Computed values

crystal, space group, case, method, result
ordered InSe0.75S0.25, "Pm-3m, no. 221", -, PET-MAD-S 1.6 (machine-learned potential), polycrystalline transverse sound velocity 1.914 km/s; Debye temperature derived from elastic moduli 219.4 K
CdMg3SeTe3, "Pmm2, no. 25", "neutral Mg vacancy (next to 4 Te), 32-atom cell", PBEsol, mean radial shift ⟨Δr⟩ of the defect's first neighbours (negative if inward) -0.317 Å; maximum host-atom displacement Δr_max 0.359 Å
Zn3O2S, "Imm2, no. 44", -, PBE, E_f -1.16 eV atom⁻¹
In4Ga2NSb5, "P3m1, no. 156", -, PBEsol, average volume per atom 29.2 A^3/atom